r2SCAN molecular dynamics predicts that one impact of a neutral 35 eV Ar atom on bare amorphous Al2O3 (incident along the normal, aimed at a point 0.1 Å from the highest atom, which is O, on a line that passes 0.10 Å from O at the top and 1.49 Å from Al 0.5 Å below the top, slab at 0 K, depths below the host's highest atom, negative above it) (remark: the total energy wasn't well conserved; one trajectory, not a mean; a learned potential made the glass) has a potential energy change at 363.8 fs of 10.66 eV.

HSE06 on r2SCAN+rVV10 geometries gives a van der Waals stack of two oppositely oriented MgCl<sub>2</sub> monolayers in the AbC AcB arrangement (sites labeled bottom to top, uppercase for anions and lowercase for cations) (remark: not checked against measurements) a mean on-site electrostatic potential of the top layer with respect to that of the bottom layer of -9.6 mV.

PW6B95-D3(BJ)//ωB97X-D3(BJ) gives the vapor-phase conversion of RuF5 to Ru(CH3N(CH3)NH)F4 by protonolysis with (CH3)2NNH2 (byproduct HF) (remark: the same calculation in ωB97M-V missed its lab check on transition metals' reaction enthalpies; spin-contaminated; a ground state's spin is unsure) a H(products) − H(reactants) at 298 K of -208.7 kJ/mol.

RPBE on r2SCAN geometries predicts that Rh migration by the vacancy mechanism in TiTaN2 (I41/amd) (an ordered alloy, on N's site, paired with a vacancy of N) (remark: not checked against measurements; activation energies built on it missed their lab check) has an activation energy for migration in three dimensions of 2.40 eV and a highest saddle-point energy for solute jumps, relative to the most stable solute–vacancy pair of 1.10 eV.

r2SCAN+rVV10 gives an unsupported (001) nanosheet comprising 6 cationic layers of m-Hf<sub>0.5</sub>Zr<sub>0.5</sub>O<sub>2</sub> (P21/c) (Hf–Zr plane-alternated film, 2×1 periodicity, bare, 2 Y_Hf and 1 V_O per cell of area 53 Å², dopants in the middle layers) (remark: not checked against measurements) an ECN_av(Y) of 6.8, a mean Y–ligand bond length of 2.280 Å, an average Bader charge on the yttrium atoms of 2.25 e, a distance between the two closest Y atoms of 5.07 Å, a shortest Y–V_O distance of 2.03 Å and an avg. bond-vector change (far from dopants) of 0.11 Å.

ωB97M-V/SMD//B3LYP-D4 with no outer waters predicts that the aqueous conversion of [Bi(SO4)2(H2O)6]⁻ (distorted dodecahedral, singlet, ligand bound by 2 sulfuryl O) to [Bi(SO4)2(H2O)5]⁻ (square antiprismatic, singlet, ligand bound by 3 sulfuryl O) (balanced by liquid water; ligand, in any protonation state: sulfate) (remark: not checked against measurements) has a standard Gibbs free energy change at 25 °C of 2.3 kJ/mol.

r2SCAN+rVV10//rev-vdW-DF2 predicts that RuF5* dissociation to RuF4* + F* on O/Ru(0001) with 9.8 O atoms/nm² (cell cross-section 1.02 nm^2) (remark: the same calculation in rev-vdW-DF2 missed its lab check on clean surfaces' barriers; it binds differently on the clean surface) has a change in transition-state energy from the clean surface, with both energies relative to the gas of 2.83 eV.

PBEsol at r2SCAN's lattice predicts that interstitial fluorine complexed with a germanium-for-gallium substitution in wurtzite gallium mononitride (P6<sub>3</sub>mc) (charge 0, Cs symmetry, local vibrational mode: the 3rd highest of 8 found about its light atoms, mostly of atoms other than the defect's F) (remark: further local modes may be missing) has a harmonic vibrational frequency of 766 cm^-1.

HSE06 on r2SCAN geometries predicts that W_i in amorphous HfO<sub>2</sub> (charge state +2, E<sub>F</sub> at midgap, averaged over the lowest-energy site of each cell) (remark: not checked against measurements; a learned potential made the glass) has a solution energy (atomic W reference) of -5.34 eV.

RPBE//r2SCAN+rVV10 predicts that the ligand transfer F* + Al(C2H5)3 → C2H5* + AlF(C2H5)2, which hands C2H5 to a top Ga atom (originally bonded to 3 F and 2 O) on fluorinated β-Ga2O3(010), with 11.6 F per nm² (1.37 nm² cell) (remark: r2SCAN+rVV10 missed its lab check on barriers; a more strongly bound state lies off this path; the saddle may be that of another motion; the surface is metastable, as it has a lower form) has an overall barrier height with desorption, max(E<sub>j</sub> − E<sub>i</sub>) for state j after state i of 0.15 eV.

HSE06 gives an indium-on-phosphorus antisite defect in zinc-blende indium monophosphide (spin magnetic moments of 3 and 2 μB in charge states +1 and 0, respectively) (remark: such barriers missed their lab check, and real ones can be far lower) a ΔE<sub>b</sub> for e⁻ capture (Marcus), initial charge state +1 of 0.15 eV, a classical thermal barrier for hole capture from the 1D configuration-coordinate model, starting charge state 0 of 0.24 eV and a Marcus barrier for valence-band hole capture by the 0 charge state of 0.16 eV.

ωB97M-V/SMD//B3LYP-D4 gives the wet-etch step in which HF in water breaks the Ge-O bond of the GeO<sub>2</sub> cluster model Ge(OGeH<sub>3</sub>)<sub>2</sub>(OH)-OGeH<sub>3</sub> (associative attack at 1 molar etchant, with 3 more water molecules included explicitly) (remark: this method missed its lab check) a G<sub>rel</sub> of the 3rd TS (Ge-O bond-breaking step, T = 25 °C, zero at isolated reactants) of 27.1 kJ/mol and a G<sub>rel</sub> of the product complex (25 °C, reference: infinitely separated reactants) of 22.3 kJ/mol.

r2SCAN predicts that an O atom (bonded to 3 In and 1 Ga at 1.89 to 2.35 Å) in amorphous In-Ga-Zn-O (In:Ga:Zn = 3:1:1) (no defects, quench #7) (remark: such values missed their lab check; a learned potential made the glass) has a NQCC C_Q for ¹⁷O of -1.97 MHz and an EFG asymmetry parameter η of 0.55.

r2SCAN predicts that an O atom (bonded to 2 In and 2 Ga; 3.61 Å from the defect) at an O vacancy with one H 3.5 Å away (charge -1; as H on metal; the missing O was bonded to 3 In and 1 Ga; the metals nearest to the vacant site are In at 1.6 Å, In at 1.8 Å, In at 2.2 Å, Zn at 3.5 Å and Ga at 3.6 Å) in amorphous InGaZnO<sub>4</sub> (remark: not checked against measurements; a learned potential made the glass; metals trap two of the electrons, and in HSE06 such forms are almost never as stable as charge +1; without the cell's charged background, about 0.2 eV higher per unit of positive charge; with the core hole its sign may differ) has an O 1s BE shift (initial state only) vs. mean O BE of the defect-free film of -0.07 eV and an initial-state oxygen 1s core-electron binding energy minus that of the same atom without the defect of -0.26 eV.

transition-state theory with Eckart tunneling on ωB97M-V//ωB97X-D3(BJ) predicts that the gas-phase abstraction reaction of Ti(CH<sub>3</sub>)Cl<sub>3</sub> with CH<sub>3</sub> to give Ti(CH<sub>2</sub>)Cl<sub>3</sub> and CH<sub>4</sub> (remark: not checked against measurements) has a high-pressure-limit log₁₀(reaction efficiency per collision) at 100 °C of -8.3, a high-pressure-limit log₁₀(reaction efficiency per collision) at 200 °C of -7.5, a high-pressure-limit log₁₀(reaction efficiency per collision) at 300 °C of -7.0 and a high-pressure-limit log₁₀(reaction efficiency per collision) at 400 °C of -6.5.

ωB97M-V//r2SCAN+rVV10 predicts that the reaction Hf* + 4 F* + 2 CF3COOH(g) → Hf vacancy + HfF2(CF3COO)2(g) + 2 HF(g) at a top Hf atom (originally bonded to 6 F; already out on the surface, 6.3 Å from its lattice site) on fluorinated m-HfO<sub>2</sub>(-111) with 18.3 F/nm² (surface: rebuilt, cell area: 1.31 nm²) (remark: r2SCAN+rVV10 missed its lab check on which materials etch; the surface has many rebuilt forms, and lower ones may exist; the surface is metastable, as it has a lower form) has an overall reaction energy per atom removed of 2.90 eV.